Computed values

PBEsol ΔSCF on HSE06 geometries run on m-HfO2(001)/a-SiO2 heterostructure, Hf atom (bonded to 6 O at 2.06 to 2.23 Å; 1.9 Å from the defect's centre; 1.5 Å into the monoclinic HfO2 from the interface) at an O vacancy (charge +1; spin moment 1 μB; 0.7 Å into the monoclinic HfO2 from the interface) in a stack (remark: atoms' shifts narrowly missed their lab check; one small model of the interface; the mean of any spin-split line; the frozen core made Hf's shifts 21% too large in test molecules) finished: EB(Hf 4f) − mean EB(Hf 4f, interior of defect-free monoclinic HfO2) = 0.34 eV
PBEsol ΔSCF on HSE06 geometries run on amorphous HfO2/amorphous InGaZn4O7 heterostructure, Hf atom (bonded to 5 O at 2.02 to 2.31 Å and 1 Ga at 3.13 Å; 2.0 Å from the defect's centre; 0.3 Å into the amorphous HfO2 from the interface) at an O vacancy (charge 0; 0.6 Å into the amorphous InGaZn4O7 from the interface) in a stack (remark: atoms' shifts narrowly missed their lab check; one small model of the interface; the frozen core made Hf's shifts 21% too large in test molecules) finished: Hf 4f core-level shift relative to the same atom in the defect-free structure = 0.01 eV, initial-state term of ΔEB(Hf 4f) relative to the same atom in the defect-free model = 0.27 eV, Hf 4f ΔBE, final-state part (with defect minus without, same atom) = -0.26 eV
r2SCAN ΔSCF on HSE06 geometries run on orthorhombic Hf0.5Zr0.5O2(100) on amorphous SiO2, Hf atom (bonded to 6 O at 2.08 to 2.19 Å; 2.2 Å from the defect's centre; 3.5 Å into the orthorhombic Hf0.5Zr0.5O2 from the interface) at an O vacancy (charge +1; spin moment 1 μB; 4.5 Å into the orthorhombic Hf0.5Zr0.5O2 from the interface) in a stack (remark: atoms' shifts narrowly missed their lab check; one small model of the interface; the alloy is an ordered stand-in; the mean of any spin-split line; includes a move of the unpaired electrons, which photoemission may not show; the frozen core made Hf's shifts 21% too large in test molecules) finished: Hf 4f core-level shift relative to the same atom in the defect-free structure = -0.17 eV